Simulation summary

crystal & space group & functional & remark & hole mass (harmonic mean over directions) [m_e] \\
\hline
Hf2SiGeO8 & No. 42 & PBEsol & doubtful & 2.027 \\